Computed values

Compound & Case & Method & Remark & Result \\
\hline
free pair of neutral oxygen and molybdenum atoms & lowest-energy electronic state found & scalar-relativistic r2SCAN & - & highest occupied molecular orbital (HOMO) energy at r = 1 Å -3.39 eV; highest occupied molecular orbital (HOMO) energy at r = 1.1 Å -3.22 eV; highest occupied molecular orbital (HOMO) energy at r = 1.2 Å -3.18 eV; highest occupied molecular orbital (HOMO) energy at r = 1.3 Å -3.48 eV; highest occupied molecular orbital (HOMO) energy at r = 1.4 Å -3.71 eV; highest occupied molecular orbital (HOMO) energy at r = 1.5 Å -3.61 eV \\
solid Cu(C8H5F3NO)2 (C8H5F3NO has SMILES [O-]C(=Cc1ccccn1)C(F)(F)F) & P-1 phase, molecular solid, 2 formula units in each primitive cell & r2SCAN-D4//rev-vdW-DF2 & the same calculation in rev-vdW-DF2 missed its lab check on differences between like compounds & static energy of sublimation ΔE_sub, phonons and molecular vibrations excluded 146.1 kJ/mol; Δ_subH at 298 K 142.0 kJ/mol; D4 dispersion contribution to the static sublimation energy 88.7 kJ/mol \\